Computed values

r2SCAN molecular dynamics predicts that the recoil ejection of SiF from the surface of H-terminated Si(110) (initially one H per surface Si) with 7.2 H atoms per nm² replaced by F (kick along the outward normal to the group SiF as a whole, which has 3 Si-Si bonds to the surface and whose Si lies 1.33 Å below the highest atom, 1.25 nm² cell at 0 K, one trajectory after a recoil of 8.874 eV) has a net restoring force F acting on the recoiling SiF at 8.79 fs of 3.00 eV/Å, a net restoring force F acting on the recoiling SiF at 17.79 fs of 3.87 eV/Å, a net restoring force F acting on the recoiling SiF at 29.79 fs of 3.53 eV/Å, a net restoring force F acting on the recoiling SiF at 41.79 fs of 2.50 eV/Å, a net restoring force F acting on the recoiling SiF at 59.79 fs of 1.99 eV/Å and a net restoring force F acting on the recoiling SiF at 82.29 fs of 1.35 eV/Å.